[r2SCAN+D3(BJ)] ordered SnS1.5Se0.5 in No. 8: calculated band gap = 1.43 eV
[r2SCAN+rVV10] ordered Sc0.5Al0.5N in No. 141: calculated band gap = 1.37 eV
[r2SCAN+rVV10] HfZrSe2Te2 in No. 6, -1.6% uniaxial strain along [001]: calculated band gap = 0.00 eV
[optB88-vdW] WV3Si2Ge2 in Pm, +1.5% shear strain between [010] and [100]: calculated band gap = 0.00 eV
[GGA-PBE] HfSnGe2O8 in No. 82: calculated band gap = 2.12 eV
[GGA-PBEsol] MgPb2Se2Te in Imm2: calculated band gap = 0.61 eV
[DFT-LDA] AlInSb2 in P-4m2, +1.5% uniaxial strain along [001]: calculated band gap = 0.49 eV
[DFT-LDA] SnSi7C8 in Cm, -4.5% uniaxial strain along [001], other dimensions held: calculated band gap = 1.46 eV
[r²SCAN] Ba2HgZnO4 in No. 123, +1% biaxial strain in the (001) plane: calculated band gap = 0.18 eV
[GGA-PBE] RbMg4ScAs4 in P2/m, +3% biaxial strain in the (001) plane, other dimensions held: calculated band gap = 0.52 eV
[r²SCAN] FeNi3B4 in No. 6: calculated band gap = 0.00 eV
[GGA-PBE] Cu3NF3 in No. 221: calculated band gap = 0.00 eV